Simulation summary

Task: estimate the r2SCAN result for SrGe2O5 [C2/c, #15].
Answer: ρ 5.40 g/cc, energy relative to competing phases 11 meV per atom and E_coh 5.22 eV/atom

Task: estimate the r2SCAN result for Mn2Fe2AsS [Cmcm].
Answer: B0 95 GPa

Q: What does r2SCAN give for LiCa2Ga2N2F [I4/mmm, #139]?
A: The average volume per atom is 14.7 Å^3/atom.

Q: What does r2SCAN give for Ti6Nb2CN7 [R-3m, #166]?
A: The shear modulus μ is 194 GPa and the Young's modulus of elasticity is 478 GPa.

Task: estimate the PBEsol result for BiCuTe2 (bismuth copper telluride) [R3m, #160].
Answer: average volume per atom 29.3 Å^3/atom

Task: estimate the r²SCAN+U+rVV10 result for LiCuCl4 [P21/c].
Answer: ρ 2.90 g/cc and energy relative to competing phases 68 meV per atom

Task: estimate the r2SCAN result for ScMo2C3 (scandium molybdenum carbide) [P6_3/mmc, #194].
Answer: B0 286 GPa

Task: estimate the r²SCAN+rVV10 result for SrLa3Te4 [Pm-3m].
Answer: ΔHf -1.87 eV/atom